- (010)-oriented MoTaW2 surface (Imm2), 4.5 Å thick film: optB86b-vdW work function 4.7 eV
- InAlPSb (P3m1), neutral Al interstitial, 36-atom cell: DFT-LDA electronic density of states near the Fermi level (within about 0.4 eV) 0.227 states/eV per atom
- RhCo3Sb12 (R-3), neutral Sb-on-Co antisite, 32-atom cell, from the pure elements: r2SCAN+rVV10 (remark: doubtful: it includes the strain energy of another functional's geometry) E_form 3.8 eV
- Ti4NiAg (P4/mmm): optPBE-vdW V/N 16 Å^3/atom
- (110)-oriented Ge3Ni2O8 surface (C2/m), 14.6 Å thick film: r²SCAN E_vac − E_VBM 6.6 eV
- Ru7IrSi8 (Fmmm), neutral Ir-on-Si antisite (next to 8 Ru), 32-atom cell: r2SCAN+SOC (remark: doubtful) electronic density of states near the Fermi level (within about 0.4 eV) 0.398 states/eV per atom
- Ba3O9PbTi2 (P-3m1), neutral Ba vacancy (site 2 of 2), simulation box of 30 atoms: HSE (remark: doubtful: the moment doesn't fit the electron count, so bands are partly filled on this k-mesh) calculated largest gap near E_F 2.419 eV, calculated energy separation between the highest filled and lowest empty states 0.000 eV, net spin magnetization integrated over the cell 1.5 μB, maximum local spin moment 0.225 μB
- ordered Sn1.5Si2.5GeC3 (P1), B-for-C substitution (site 4 of 6), 1 out of 12: r²SCAN (remark: doubtful: it includes the strain energy of another functional's geometry) substitution energy E_sub -0.7 eV